Calculated properties

Compound & Symmetry & System & Functional & Result \\
\hline
orthorhombic sodium platinum sulfide Na$_{2}$PtS$_{2}$ & No. 71 & - & GGA-PBEsol & enthalpy of formation -0.87 eV per atom \\
monoclinic In$_{4}$AlPAs$_{4}$ & No. 8 & under biaxial strain of +1% in the (001) plane & r²SCAN & computed E$_{g}$ (direct) 0.594 eV \\
trigonal NbPtSSe$_{3}$ & No. 156 & - & r2SCAN+D3(BJ) & electronic density of states near the Fermi level (within about 0.2 eV) 0.420 states/eV per atom; G$_{H}$ 26.08 GPa; Young's modulus (Voigt–Reuss–Hill average) 65.07 GPa; elastic tensor component C$_{11}$ 141.9 GPa; elastic tensor component C$_{12}$ 41.78 GPa; elastic tensor component C$_{13}$ 18.93 GPa \\
tetragonal Ti$_{2}$Nb$_{3}$Ru$_{5}$ intermetallic & No. 123 & [001]–[110] shear strain: +1.5% & AM05 & electronic density of states near the Fermi level (within about 0.2 eV) 0.929 states/eV per atom \\